1. Li8HfO6 in R-3, +1.2% biaxial strain in the (11-20) plane: PET-OMAD-S+D3(BJ) (machine-learned potential) volume 9 Å³ per atom
2. PbSiPAs in R3m, pressurized to 4 GPa: DFT (LDA) (remark: doubtful) density of states within about 0.2 eV of the Fermi level 0.270 states/eV per atom